Simulation summary

tetragonal Hf₄Ni₄Al₂SbAs (I4̄, no. 82) by WC (remark: doubtful: it includes the strain energy of another functional's geometry) → alloy formation enthalpy from the I4̄2d parent compounds Hf₂Ni₂AlSb and Hf₂Ni₂AlAs 7.601 meV/atom